DFT results

PBE0-D3(BJ) gives gaseous Al(EtCp) a dipole moment of 1.40 D, a HOMO energy of -5.90 eV, a calculated HOMO-LUMO gap of 5.58 eV, a zero-point energy of 368.7 kJ/mol and a standard entropy at 298 K of 364 J/(mol K). PBE0-D3(BJ) predicts that gaseous IrCp(C2Me2)(CO) (C2Me2: 2-butyne) has a dipole moment of 2.87 D, a HOMO energy of -5.84 eV, a calculated HOMO-LUMO gap of 5.55 eV, a zero-point energy of 471.4 kJ/mol, a standard entropy at 298 K of 474 J/(mol K) and a harmonic wavenumber of the strongest infrared band of 2069 cm-1. ωB97M-V without VV10//ωB97X-D3(BJ) gives gaseous CoH(CO) (name: carbonylhydridocobalt) a dipole moment of 2.44 D. ωB97M-V without VV10//ωB97X-D3(BJ) gives gaseous Si(NCO)2 (name: bis(isocyanato)silicon) a dipole moment of 0.99 D.